Simulation summary

crystal  symmetry  method  result  measured
hcp Pr  P63/mmc  DFT (r2SCAN)  crystallographic density D_x 6.33 g/cm³; decomposition energy (negative if stable) 27 meV/atom; electronic density of states at the Fermi level N(E_F) 1.80 per eV per atom  Pr (α, hexagonal, P63/mmc): density = 6.77 g/cm³ (293 K)
Fe2Mo3O12  Pbcn  r²SCAN+U+rVV10  crystallographic density D_x 3.60 g/cm³; decomposition energy (negative if stable) 23 meV/atom  -
Cu2GaInSe4  I-4  DFT (r2SCAN)  crystallographic density D_x 5.62 g/cm³; decomposition energy (negative if stable) 4 meV/atom; cohesive energy (E_coh) 3.46 eV/atom  -
N5Sc4Zr  I4/m  DFT (r2SCAN)  crystallographic density D_x 4.93 g/cm³; decomposition energy (negative if stable) -1 meV/atom; cohesive energy (E_coh) 6.75 eV/atom; electronic density of states at the Fermi level N(E_F) 0.15 per eV per atom  -
AlGa3P4  I-42m  DFT (r2SCAN)  crystallographic density D_x 3.67 g/cm³; decomposition energy (negative if stable) 3 meV/atom; cohesive energy (E_coh) 3.78 eV/atom  -
Al2Ca3Sb4  Pnnm  DFT (r2SCAN)  crystallographic density D_x 4.16 g/cm³; decomposition energy (negative if stable) 6 meV/atom; cohesive energy (E_coh) 3.47 eV/atom  -
Ca5Ga2Sb6  Pbam  r²SCAN+rVV10  crystallographic density D_x 4.76 g/cm³; decomposition energy (negative if stable) -14 meV/atom; cohesive energy (E_coh) 3.53 eV/atom  density = 4.7 g/cm³ (orthorhombic, from X-ray cell)
BaO9Sn3Sr2  C2  r²SCAN+rVV10  crystallographic density D_x 6.69 g/cm³; decomposition energy (negative if stable) 11 meV/atom; cohesive energy (E_coh) 5.36 eV/atom  -
Ge64Y  P-43m  DFT (r2SCAN)  crystallographic density D_x 5.24 g/cm³; decomposition energy (negative if stable) 65 meV/atom; cohesive energy (E_coh) 3.85 eV/atom; electronic density of states at the Fermi level N(E_F) 0.26 per eV per atom  -
N4TiZr3  R-3m  DFT (PBEsol)  crystallographic density D_x 7.01 g/cm³; decomposition energy (negative if stable) 37 meV/atom; electronic density of states at the Fermi level N(E_F) 0.34 per eV per atom  -
MoNbS4  R3m  rev-vdW-DF2  crystallographic density D_x 4.77 g/cm³; decomposition energy (negative if stable) 15 meV/atom; electronic density of states at the Fermi level N(E_F) 0.43 per eV per atom  -
BiGaLaSb  C2221  r²SCAN+rVV10  crystallographic density D_x 7.83 g/cm³; decomposition energy (negative if stable) 14 meV/atom; cohesive energy (E_coh) 3.92 eV/atom; electronic density of states at the Fermi level N(E_F) 0.17 per eV per atom  -